Li4NCl (space group R-3m), (11-20) surface, 5.4 Å film
functional: HSE06@PBE
conduction band minimum below the vacuum level: 1.48 eV